First-principles data

crystal & space group & theory & lowest optical phonon at the zone centre (negative if imaginary) [cm⁻¹] \\
\hline
Y3Ga2AlN6 & Cm & SevenNet-l3i5+D3(BJ) (machine-learned potential) & 85.28 \\